Calculated properties

triclinic Cu2InAlSSe3 (P1, #1) | MACE-MPA-0+D3(BJ) (machine-learned potential) | volume: 22.0 Å³ per atom